Calculated properties

## barium chromium niobium oxide Ba$_{2}$CrNbO$_{6}$ (#225)
PBEsol+SOC results
remark: not the ground state
largest spin moment on one atom: 2.665 μB
largest orbital moment on one atom, in size: 0.038 μB

## barium platinum phosphide BaPt$_{2}$P (#141), neutral Ba monovacancy, 32-site supercell, all Δμ = 0 relative to the elemental phases
r²SCAN results
formation energy: 4.6 eV

## niobium selenide NbSe$_{2}$ (#194), Pd-on-Nb substitution (site 2 of 2), sublattice concentration 1/16
r2SCAN+D3(BJ) results
lattice constant a: 3.464 Å
lattice constant c: 25.20 Å
mean distance from the doped site to its 6 nearest neighbours: 2.645 Å
change in volume per atom: 0.419 %

## Ba-Au-Ga compound BaAu$_{2}$Ga$_{2}$ (#139), Pd-on-Au substitution, sublattice concentration 1/10
r2SCAN+SOC results
remark: doubtful: it includes the strain energy of another functional's geometry
substitution energy: 0.0 eV

## Pd-Zn-In compound Pd$_{8}$ZnIn$_{2}$ (#12), (110) surface plane, 3.9 Å thin film
GGA-PBEsol results
density of states within about 0.2 eV of the Fermi level: 0.617 states/eV per atom

## Zr4CoGa (P4/mcc), (101) surface, 8.3 Å film
r²SCAN results
mean distance to the nearest neighbour: 2.607 Å
distance between the film's outermost nuclei: 6.848 Å
shortest distance between two atoms: 2.459 Å

## hafnium copper germanide HfCuGe$_{2}$ (#129), Ti-on-Hf substitution, sublattice concentration 1/8
r2SCAN+SOC results
density of states within about 0.4 eV of the Fermi level: 0.361 states/eV per atom

## S$_{7}$SeSn$_{2}$Zr$_{2}$ (#6)
r2SCAN+rVV10 results
remark: doubtful: the gap is so narrow that the bands may be inverted
hole mass (harmonic mean over directions): 0.866 m_e

## V-W-Fe-Ga compound VW$_{2}$Fe$_{4}$Ga (#47)
r²SCAN results
remark: doubtful
mean distance from W to its 8 nearest neighbours: 2.582 Å

## Pt2AuSn4 (R-3m)
r²SCAN results
density of states within about 0.2 eV of the Fermi level: 0.305 states/eV per atom

## silver copper titanium sulfide AgCu$_{2}$TiS$_{4}$ (#121), Br-on-S substitution, sublattice concentration 1/16
GGA-PBEsol results
density of states within about 0.4 eV of the Fermi level: 0.568 states/eV per atom

## PbCd4Te5 (Imm2), (100) surface, 9.2 Å film
HSE results
theoretical band gap: 1.9 eV

## calcium ruthenium cobalt germanide Ca$_{2}$Ru$_{3}$CoGe$_{4}$ (#115), neutral Ge monovacancy (next to 1 Ge and 4 Ru), 30-site supercell, all Δμ = 0 relative to the elemental phases
GGA-PBEsol results
formation energy: 3.3 eV

## K-Li-Ac-Bi compound KLi$_{2}$AcBi$_{2}$ (#164), (11$\bar{2}$0) surface plane, 7.3 Å thin film
r²SCAN results
surface energy: 0.6 J/m2

## Al$_{3}$GaMg$_{4}$Se$_{6}$Te$_{4}$ (#8)
PET-OMAD-S+D3(BJ) (machine-learned potential) results
volume: 24 Å³/atom

## reidite (O$_{4}$SiZr) (#88), Cu-on-Si substitution, sublattice concentration 1/4
r²SCAN results
net spin moment of the cell: 1 μB
largest spin moment on one atom: 0.397 μB